Simulation summary

1. hydroxylated hexagonal La2O3(0001), with 10.0 OH per nm², Al atom (in AlCl; bonded to Cl, and to 3 O of the surface) of the adsorbed product of the step O-H* + O-AlMeCl* → (O)2AlCl* + CH4 (earlier: AlMe2Cl monomer binds at O-H and loses Me as CH4), coverage 0.83 per nm²: r²SCAN+rVV10 (remark: one of several forms of this termination; the surface is metastable, as it has a lower form; the product may have lower forms) interatomic distance between bonded Al and Cl atoms 2.15 angstrom, min. Al-O bond length (to surface) 1.74 angstrom, longest Al–O bond length to the surface 1.84 angstrom, z − z(top heavy atom of the adsorbate-free surface) 0.6 angstrom